Calculations on Fm-3m HfN(100) on I41/amd Mg2NF(001) with r2SCAN+rVV10 yield a shortest distance across of 2.18 Å and an interface dipole of 0.936 eV.
With r2SCAN+rVV10, we obtain for 3C-Ag (111) grown on orthorhombic ScAlN2 (100) [wurtzite (11-20)] a shortest distance across of 2.45 Å and an interface dipole of 1.93 eV.
With r2SCAN+rVV10, we obtain for Fm-3m Pt(111) on Pnma SnSe(100) a shortest distance across of 2.57 Å and an interface dipole of 1.65 eV.
Calculations on cubic NaCl (100) grown on rhombohedral LaAlO3 (01-12) with r2SCAN+rVV10 yield a shortest distance across of 2.24 Å.
Calculations on Fm-3m Ir(110) on P42/mnm SnO2(110), fit 2 with r2SCAN+rVV10 yield a shortest distance across of 2.05 Å and an interface dipole of -1.33 eV.
With r2SCAN+rVV10, we obtain for fcc Cu (111) grown on cubic BeSe (111)A, fit 3 a shortest distance across of 2.35 Å and an interface dipole of 1.18 eV.
Calculations on hexagonal YSi2 (10-10) grown on high-temperature BaSiO3 (001) with r2SCAN+rVV10 yield a shortest distance across of 1.88 Å and an interface dipole of 2.70 eV.
With r2SCAN+rVV10, we obtain for tetragonal Ba2ZnN2 (001) grown on tetragonal AgLaOS (001) a shortest distance across of 2.18 Å and an interface dipole of -1.50 eV.
With r2SCAN+rVV10, we obtain for cubic FeNi3 (110) grown on cubic perovskite RbCaF3 (110) a shortest distance across of 1.95 Å and an interface dipole of 1.08 eV.
Calculations on tetragonal Nb3Si2 (100) grown on orthorhombic Te2SO7 (010) with r2SCAN+rVV10 yield a shortest distance across of 2.11 Å and an interface dipole of -2.80 eV.
Calculations on hexagonal close-packed Os (10-10) grown on grossite CaAl4O7 (100) with r2SCAN+rVV10 yield a shortest distance across of 1.99 Å and an interface dipole of 2.15 eV.
With r2SCAN+rVV10, we obtain for hexagonal Zr (10-10) grown on columbite-type CaNb2O6 (110) a shortest distance across of 2.07 Å and an interface dipole of 0.143 eV.
With r2SCAN+rVV10, we obtain for hexagonal NdGa2 (0001) grown on SiO2 (110) [I-42d] a shortest distance across of 2.36 Å.
With r2SCAN+rVV10, we obtain for tetragonal TiGa3 (001) grown on hexagonal WS2 (0001) a shortest distance across of 2.51 Å and an interface dipole of -0.252 eV.
Calculations on Fm-3m TiN(100) on I-42d AgAlTe2(110) with r2SCAN+rVV10 yield a shortest distance across of 1.92 Å and an interface dipole of -1.82 eV.
With r2SCAN+rVV10, we obtain for hexagonal Co (0001) grown on B1 MgO (100) a shortest distance across of 2.30 Å and an interface dipole of 1.90 eV.